Calculated properties

Zn2Sn2As3P [C2, no. 5] was studied in r2SCAN+rVV10 and r2SCAN, where its mean ε∞ equals 12.64.

KNO2 [Cm, no. 8] was studied in DFT (r2SCAN), where its electronic dielectric constant equals 2.05, its ε_ion equals 2.25, its n equals 1.43, its refractive index anisotropy (Δn) equals 0.219, its below-gap reflectance equals 0.032 and its electronic part of the polarisability (αel) equals 4.48 Å³ per formula unit. In the lab, KNO2 (R-3m) shows a refractive index of 1.4 (at 589 nm, along c).

Within DFT (r2SCAN), LaYZn2As2O2 [P4mm] (remark: signs depend on the cell's orientation) is found to have an electronic part of the linear electro-optic coefficient r33 of -0.30 pm/V, an electronic part of the linear electro-optic coefficient r13 of 0.13 pm/V and an electronic part of the linear electro-optic coefficient r51 of 0.17 pm/V.

Within HSE06+SOC, ordered ZnTe0.5Se0.5 [P3m1, no. 156] is found to have a 600 K intrinsic carrier concentration of 8.3e+13 per cm³ and a 900 K intrinsic carrier concentration of 8.6e+15 per cm³.

Within r2SCAN+U+rVV10, VNICl3 [P-1, no. 2] (T = 300 K) is found to have a median MFP of heat-carrying phonons of 14 nm, a median phonon group velocity (heat-carrying modes) of 1.6 km s⁻¹ and a κ-weighted median phonon relaxation time of 8.1 ps.

Within DFT (r2SCAN), Cu4ZrS4 (copper zirconium sulfide) [I-42m, no. 121] is found to have an average ħω_LO of 26 meV.

Holes in YZnF5 [C2/c] was studied in HSE06+SOC, where its thermopower S with 1e+18 carriers/cm³ at 300 K equals 674 μV/K, its thermopower S with 1e+19 carriers/cm³ at 300 K equals 475 μV/K, its thermopower S with 1e+20 carriers/cm³ at 300 K equals 277 μV/K and its thermopower S with 1e+21 carriers/cm³ at 300 K equals 89 μV/K.

Within r2SCAN+SOC, electrons in Na2ZnAlF7 [Imma] is found to have a peak relaxation-time-normalized power factor at 300 K of 3.1 ×10¹⁰ W/(m K² s), a peak relaxation-time-normalized power factor at 600 K of 8.7 ×10¹⁰ W/(m K² s) and a peak relaxation-time-normalized power factor at 900 K of 16 ×10¹⁰ W/(m K² s).